DFT results

Q: What does DFT (PBEsol) give for MgCd2Zn2O5 in I-4m2 (-1.6% biaxial strain in the (001) plane)?
A: The median energy of optical transitions is 3.987 eV, the strain energy per atom is 1.729 meV/atom and the mean in-plane stress σ_∥ (positive = tensile) is -1.310 GPa.

Task: estimate the DFT (PBEsol) result for MoIrAu in P21/m (remark: without LO-TO splitting).
Answer: highest optical phonon frequency at Γ 214 cm⁻¹